Simulation summary

At the harmonic transition-state theory on r2SCAN+rVV10//rev-vdW-DF2 level, the reaction Al(N(CH3)2)3* → Al(N(CH3)2)2* + N(CH3)2* on Al-terminated θ-CuAl2(001) precovered with 1.1 iPr-amd per nm² (1.83 nm² cell, iPr-amd: N,N'-diisopropylacetamidinate) (remark: the same calculation in rev-vdW-DF2 missed its lab check on clean surfaces' barriers; may be too fast, as any rise to the separated fragments isn't counted) shows a log10(reaction probability per collision from the gas) at 300 °C, site blocking by the layer ignored of 0.0.

At the harmonic transition-state theory on RPBE//rev-vdW-DF2 level, the reaction Mo((CH3)3CN)2Cl2* → Mo(CH3C(CH2)(CH3)N)((CH3)3CN)Cl2* + H* on Mo(110) precovered with 14.3 Al per nm² (1.75 nm² cell) (remark: may be too fast, as any rise to the separated fragments isn't counted) shows a log₁₀ of the surface reaction probability per collision from the gas phase at 300 °C of -15.5.

At the harmonic transition-state theory on optB88-vdW//rev-vdW-DF2 level, the reaction Mo(PF3)6* → Mo(PF3)5* + PF3* on Si-terminated hexagonal MoSi2(10-11) (remark: the same calculation in rev-vdW-DF2 missed its lab check on barriers) shows a log₁₀ of the surface reaction probability per collision from the gas phase at 300 °C of -9.4.

According to harmonic transition-state theory on r2SCAN+rVV10//rev-vdW-DF2, the dissociation step *SiH(CH3)3 → *SiH(CH3)2 + *CH3 on Cl/Ru(0001) with 5.9 Cl atoms per nm² already on the surface (1.02 nm² cell) (remark: the same calculation in rev-vdW-DF2 missed its lab check on clean surfaces' barriers; the barrier may be too high, as the path starts above the reactants' lowest state; any barrier to entering the layer is left out; only an estimate, as no saddle converged; may be too fast, as any rise to the separated fragments isn't counted) has a log10(reaction probability per collision from the gas) at 300 °C, site blocking by the layer ignored of -3.9.

According to harmonic transition-state theory on RPBE//rev-vdW-DF2, the reaction Rh(acac)(cod)* → Rh(acac)* + cod* on Rh(111) precovered with 5.1 H per nm² (1.57 nm² cell, acac: acetylacetonate, cod: 1,5-cyclooctadiene) (remark: any barrier to entering the layer is left out; only an estimate, as no saddle converged; may be too fast, as any rise to the separated fragments isn't counted) has a log10(reaction probability per collision from the gas) at 300 °C, site blocking by the layer ignored of -24.1.

At the harmonic transition-state theory on optB88-vdW//rev-vdW-DF2 level, the reaction CH3OH* → CH3* + OH* on Ir(111) precovered with 9.7 O per nm² (1.03 nm² cell) (remark: the same calculation in rev-vdW-DF2 missed its lab check on clean surfaces' barriers; the barrier may be too high, as the path starts above the reactants' lowest state; the layer rearranges into a higher form than its reference, and a lower one may exist; the search may have missed a lower arrangement of the layer) shows a log10(reaction probability per collision from the gas) at 300 °C, site blocking by the layer ignored of -17.6.

According to harmonic transition-state theory on RPBE//rev-vdW-DF2, Al(CH3)2Cl* → Al(CH3)2* + Cl* on F-precovered, Al-terminated RuAl(100) (13.0 F/nm²) (1.07 nm² cell) (remark: the layer rearranges into a higher form than its reference, and a lower one may exist; any barrier to entering the layer is left out; may be too fast, as any rise to the separated fragments isn't counted) has a log10(reaction probability per collision from the gas) at 300 °C, site blocking by the layer ignored of -7.7.

At the harmonic transition-state theory on rev-vdW-DF2 level, TaF5* → TaF4* + F* on Ta-precovered, Si-terminated TaSi2(10-12) (17.7 Ta/nm²) (1.53 nm² cell) (remark: this method missed its lab check on clean surfaces' barriers; the layer has a lower arrangement that the search missed; the surface itself rearranges; a lower path, on which other bonds change too, may exist; may be too fast, as any rise to the separated fragments isn't counted) shows a log₁₀ of the surface reaction probability per collision from the gas phase at 300 °C of 0.0.